Computed values

Calculations on a defect pair of fluorine in an interstitial position and a silicon vacancy defect (F_i–Vac_Si) in 4H-silicon carbide in P6_3mc (4H polytype, charge -1, Cs symmetry, atom: the defect's F, with 1 C as neighbours) with RPBE at r2SCAN's lattice (remark: the ground state's spin is unsure) yield a single-atom (Einstein) wavenumber (stiffest axis, with all other atoms held) of 596 cm-1.
Calculations on a defect pair of an arsenic vacancy defect and a substitutional oxygen impurity at the arsenic site (Vac_As–O_As) in zincblende gallium arsenide (net spin 1 μB at charge +1 and 0 μB at charge 0, in a metastable form at charge +1) with r²SCAN (remark: one charge is never the lowest (negative U); one vibration describes it poorly; from an extrapolated curve; such values missed their lab check) yield a Huang Rhys factor (charge +1, from the geometry of charge 0) of 39.
With B3LYP-D4/C-PCM, we obtain for the aqueous cleavage of the Hf-O bond of Hf(OH)3-OAl(OH)2(H2O) (a cluster model of doped or mixed HfO2) by F⁻ (3 further explicit waters, etchant at 1 mol/L, a path on which the metal first binds the new group) (remark: this method missed its lab check; the metal has fewer neighbors than in many solids, so may react far more easily than its film; the metal may hold too few waters; ωB97M-V's barriers on metals are below measured ones; forms with a further bridge, which can be much lower, were left out) a Gibbs energy rise at 25 °C (between the two points that set ωB97M-V's barrier) of 59.0 kJ/mol.
With HSE06 on r2SCAN geometries, we obtain for a Zn atom (bonded to 4 O; 3.48 Å from the defect) at an O vacancy (charge +2; the missing O was bonded to 3 In and 1 Zn; nearest metals In at 2.3 Å, In at 2.3 Å, In at 2.4 Å, Zn at 2.8 Å and Zn at 3.3 Å) in amorphous In-Ga-Zn oxide (In:Ga:Zn = 2:1:3) (remark: such values missed their lab check; a learned potential made the glass) a quadrupole coupling C_Q of ⁶⁷Zn of 11.2 MHz.